First-principles data

- Y6P3TeSe2 (space group P-1, triclinic), phosphorus-site arsenic (As_{P}) (site 2 of 2), 1 in 9: DFT (LDA) (remark: doubtful: it includes the strain energy of another functional's geometry) substitutional energy 0.28 eV